DFT results

## Ir2BiO6 in P-31m, neutral Bi-on-Ir antisite, 27-atom cell
hybrid DFT (HSE06) results
remark: not the ground state
mean density of states in a window of roughly ±0.4 eV centred on E_F: 0.150 states/eV per atom
spin polarisation of the electronic states near the Fermi level: -60.59 %
cell spin magnetic moment: 6.697 μ_B
largest on-site spin moment: 0.724 μ_B

## tetragonal TaSn2 in I4/mcm, neutral antisite Sn on the Ta sublattice, 24-atom supercell, Sn-rich conditions
DFT (r2SCAN) results
energy of formation: 0.9 eV

## CaCoSb2 in P4/nmm
hybrid DFT (HSE06) results
mean density of states in a window of roughly ±0.2 eV centred on E_F: 0.256 states/eV per atom
spin polarisation of the electronic states near the Fermi level: 32.85 %
largest on-site spin moment: 1.814 μ_B

## orthorhombic HfPtGe in Pnma, (0 0 1) surface, thickness t = 7.6 Å
DFT (LDA) results
E_vac − E_F: 3.9 eV

## cubic IrSn2 in Fm-3m, Zn substituting for Sn, 1 in every 16 substituted
SCAN results
remark: doubtful: it includes the strain energy of another functional's geometry
substitution energy: 0.5 eV

## tetragonal Cu2AgInTiSe4 in P-42m
DFT (PBEsol) results
remark: doubtful
static k value: 12

## tetragonal Na2CdGeO4 in I-4, (1 0 0) surface, thickness t = 5.1 Å
DFT (PBEsol) results
mean nearest-neighbor separation: 1.918 Å
film thickness measured between the outermost atomic centers: 3.590 Å
shortest nearest-neighbor distance: 1.759 Å

## tetragonal Ba2MgAu4Zn3 in P-4m2
HSEsol results
mean density of states in a window of roughly ±0.4 eV centred on E_F: 0.436 states/eV per atom

## FeOBr in P2/c, neutral Br vacancy, 24-atom cell
HSE12 results
remark: doubtful
calculated maximum gap around the Fermi energy: 1.773 eV

## tetragonal V5RuSi2 in P-4m2, Ge substituting for Si, 1 in every 8 substituted
DFT (r2SCAN) results
mean density of states in a window of roughly ±0.4 eV centred on E_F: 0.554 states/eV per atom

## monoclinic HfMn2Ga5 in C2/m
DFT (PBEsol) results
remark: doubtful: it relaxed to a cell whose proportions differ from the given one's by over 8%
mean density of states in a window of roughly ±0.4 eV centred on E_F: 0.418 states/eV per atom
spin polarisation of the electronic states near the Fermi level: -11.67 %
largest on-site spin moment: 2.317 μ_B

## orthorhombic Sc5ZrRu6 in Immm
DFT (r2SCAN) results
unit cell dimension a: 4.530 Å
b: 6.418 Å
c lattice constant: 13.57 Å
crystallographic density D_x: 7.767 g/cm³
mean nearest-neighbor separation: 2.763 Å
shortest nearest-neighbor distance: 2.755 Å

## orthorhombic LaZn5Ga2 in Immm
DFT (r2SCAN) results
mean density of states in a window of roughly ±0.4 eV centred on E_F: 0.264 states/eV per atom

## monoclinic Ba3WO6 in C2/m, (0 1 0) surface, thickness t = 6.1 Å
hybrid DFT (HSE06) results
ionization potential: 5.1 eV

## Y3PdAg2 in P4/mmm, (110) surface, 10.0 Å film
HSEsol results
mean density of states in a window of roughly ±0.2 eV centred on E_F: 0.666 states/eV per atom

## rhombohedral Cd3Zn2Se4Te in R3m, neutral Zn-site vacancy (next to 3 Se and 1 Te), supercell of 40 atoms
LAK results
remark: doubtful
calculated maximum gap around the Fermi energy: 1.102 eV